| formula | case | functional | remark | result |
|---|---|---|---|---|
| perovskite polymorph of SrTiO3 | (001) film clamped to the lattice of SrNbO3, space group Ima2, pseudocubic axes a ≤ b, single domain at 0 K and fixed strain | DFT-PBEsol | the same calculation in r2SCAN+rVV10 missed its lab check; the cell is polar, so this may be a frozen ferroelectric's response; omits the quantum motion that keeps real SrTiO3 non-polar | cross-plane relative permittivity εr from the D–E chord between ±1 MV/cm 68.1; P_ind normal to the film (E = 1 MV/cm) 5.94 μC cm⁻²; stored energy density U (E = 1 MV/cm, out of plane) 2.93 J/cm³ |
| (0001)-oriented α-Al2O3 with its surface hydroxylated to 15.3 bridging OH per nm² | Cl atom (in BCl2; bonded to B; accepting an H bond from O; one of 2 alike) of the adsorbed product of the step O-H* + BCl3 → O-BCl2* + HCl, surface coverage 0.73 nm⁻² | HSE06 ΔSCF on r²SCAN+rVV10 geometries | its lab check passed, but had no case like this; the product may have lower forms | Cl 2p3/2 XPS binding energy referred to the vacuum level of the surface before adsorption and calibrated to a single measured peak 204.81 eV |
| amorphous InGaZnO4 (cooled at 270 K/ps) | O atom (neighbours Ga at 1.87 Å (which has 4 O), In at 2.14 Å (6 O), In at 2.25 Å (6 O), In at 2.33 Å (6 O)), defect-free, quenched sample 3, 1 eV broadening, energy scale calibrated to ZnO's measured peak | r²SCAN with half a core hole | such values missed their lab check; a learned potential made the glass | leading-edge position of the O K-edge XAS at σ_abs = 0.25 Mb 532.44 eV; E_centroid (O K-edge XAS, 528–548 eV) 538.56 eV; O K-edge XAS peak position (1st of 3 peaks) 533.8 eV; O K-edge absorption peak energy (2nd of 3 peaks) 537.5 eV; energy of the 3rd of 3 absorption maxima at the oxygen K edge 544.9 eV |
| bare monoclinic ZrO2(-111) | etch step HF(g) → F (on 1 Zr) + H (on 1 O) (HF splitting its H-F bond, starting over Zr and O), 1.33 nm² cell | r²SCAN+rVV10 | - | zero-point correction to the adsorption energy before reaction 0.07 eV; ZPE(product) − ZPE(separated reactants) 0.11 eV |